DFT results

Sn2IrCa (space group Cmcm, #63), (010) surface, slab: large by RPBE → E_ads of HCOO (RPBE) -2.76 eV